Compound; Case; Functional; Remark; Transition level below conduction band (+1/-1, counting only the hydride at -1) [eV]
interstitial H in amorphous InGaZnO4; mean over sites; HSE06; "a learned potential made the glass; not checked against measurements; the RPA puts such levels lower in energy"; -0.90